Calculated properties

We ran PBEsol on the Cs-Pt-Au compound Cs$_4$PtAu$_3$ in #12 and found that its volume per atom is 37.0 Å^3/atom.